DFT results

compound, space group, case, functional, remark, result
Pt2Mo-type VNi2, Immm, "(001) surface, 7.5 Å film", DFT-r2SCAN, -, average DOS within approximately ±0.2 eV of the Fermi level 1.369 states/eV per atom
orthorhombic TiTaAl4 (010) surface, Amm2, 5.8 Å film, DFT-r2SCAN, -, average DOS within approximately ±0.2 eV of the Fermi level 0.533 states/eV per atom
Si2GeSn, P3m1, -, DFT-r2SCAN, doubtful, average DOS within approximately ±0.2 eV of the Fermi level 0.062 states/eV per atom
orthorhombic Pd2GeSi (100) surface, Pmn2_1, 3.5 Å film, DFT-PBEsol, -, average DOS within approximately ±0.2 eV of the Fermi level 0.513 states/eV per atom
rhombohedral TiGePTe2, R3m, "two-dimensional crystal, 1 layer", r2SCAN+D3(BJ)-ATM, -, average DOS within approximately ±0.2 eV of the Fermi level 0.382 states/eV per atom
tetragonal Mn2SeTe, P4mm, "two-dimensional crystal, 3 layers", DFT (LDA), -, average DOS within approximately ±0.2 eV of the Fermi level 0.665 states/eV per atom; spin polarisation near the Fermi level 47.55 %; maximum site-projected spin moment 1.587 μB
anti-NiAs-type rhodium monoboride (10-10) surface, -, 11.6 Å film, DFT-PBE, -, average DOS within approximately ±0.2 eV of the Fermi level 0.195 states/eV per atom
MnP-type NiSi, Pnma, "(001) surface, 5.6 Å film", DFT-PBEsol, -, average DOS within approximately ±0.2 eV of the Fermi level 0.652 states/eV per atom
lautite (CuAsS), Pnma, "(001) surface, 8.1 Å film", DFT (LDA), -, average DOS within approximately ±0.2 eV of the Fermi level 0.526 states/eV per atom
CaCO, -, "(100) surface slab, about 9 Å thick, with B for the outermost C", DFT (LDA), -, average DOS within approximately ±0.2 eV of the Fermi level 0.463 states/eV per atom
orthorhombic PdNiSi2, Pmc2_1, -, DFT-PBE, -, average DOS within approximately ±0.2 eV of the Fermi level 0.246 states/eV per atom
scandium, -, "(111) surface slab, about 8 Å thick, with Zr for the outermost Sc", DFT (LDA), -, average DOS within approximately ±0.2 eV of the Fermi level 2.162 states/eV per atom